bare W(110) slab, reaction HfCl4 → HfCl3* + Cl* at a full inhibitor layer of hexanethiol (bound by HexSH → C6H13S* + ½ H2; 6.1 per nm²), in-plane cell area 1.48 nm² | r2SCAN+rVV10 (remark: the inhibitors move aside, over an unknown barrier) | reacting Hf-Cl distance at the transition state 3.42 Å | reacting Hf-W distance at the transition state 3.51 Å | reacting Cl-W distance at the transition state 2.45 Å
bare Ru(0001) slab, reaction HfCl4 → HfCl3* + Cl* at a full inhibitor layer of (dimethylamino)trimethylsilane (bound by SiMe3(NMe2) → SiC5H14N* + ½ H2; 1.9 per nm²), less one molecule per cell,, in-plane cell area 1.57 nm² | r2SCAN+rVV10 | reacting Hf-Cl distance at the transition state 3.27 Å | reacting Hf-Ru distance at the transition state 2.48 Å | reacting Cl-Ru distance at the transition state 2.51 Å